Simulation summary

Crystal; Space group; Case; Functional; Remark; Calculated band gap [eV]
MnMoNbTa(110) slab; F-43m, No. 216; 11.0 Å slab; HSE06; -; 0.0
Cl6CsI(11-20) slab; R-3m, No. 166; 10.0 Å slab; HSEsol; -; 3.1
Bi2Cs2O5; P1, No. 1; -; GW (G0W0 from r²SCAN); -; 2.9
Si6TaV2(001) slab; C222, No. 21; 6.4 Å slab; HSE06; -; 0.0
MnCo2Al; Fm-3m; (110) surface, 8.0 Å film; PBEsol+DMFT; -; 0.0
Ca5SrZn6(010) slab; Cmmm, No. 65; 7.8 Å slab; BEEF-vdW; -; 0.0
ordered Mg0.5Hg0.5Te(110) slab; I-42d, No. 122; 11.4 Å slab; PBEsol; -; 1.4
Co4Cr(110) slab; I4/m, No. 87; 3.9 Å slab; PBEsol; doubtful; 0.0
yttrium disulfide(001) slab; P21/c, No. 14; 11.6 Å slab; HSE06; -; 2.3
CHf2N3Nb2(110) slab; P2/m, No. 10; 10.7 Å slab; HISS; -; 0.0
Cu3GaZr2; Fmmm, No. 69; -; r2SCAN; -; 0.0
AsSSc2; R-3m, No. 166; -; HSE06; -; 0.0
ordered Zr0.6Ti0.4N(110) slab; I4/mmm, No. 139; 8.9 Å slab; HSE03; -; 0.0
Co2FeNi2Pt5; P4/mmm, No. 123; -; HSE06; -; 0.0
Au6RhZr2(001) slab; C2/m, No. 12; 12.5 Å slab; HSE06; -; 0.0
Y3FeAg; -; (010) film, about 8 Å thick (on the ordered crystal's own axes); optPBE-vdW; -; 0.0
MgCo3Al2; -; (110) film, about 8 Å thick, with In for the outermost Al; PBEsol; -; 0.0
AsYZr(100) slab; P4/nmm, No. 129; 6.1 Å slab; HSE06; -; 0.0
CaMnRuSi2; I-4m2; (100) surface, 4.0 Å film; HSE06; -; 0.0
CoLaP2Pd(110) slab; P4/nmm, No. 129; 6.2 Å slab; r²SCAN+rVV10; -; 0.0
CoP2Rh4Sr; Immm, No. 71; -; r2SCAN; -; 0.0
FeGeNb(100) slab; Pnma, No. 62; 12.5 Å slab; HSE03; -; 0.0
CdGeTeO6; P312; -; r²SCAN+rVV10; -; 2.7
Ir2In5; C2/c; -; r²SCAN+SOC; -; 0.0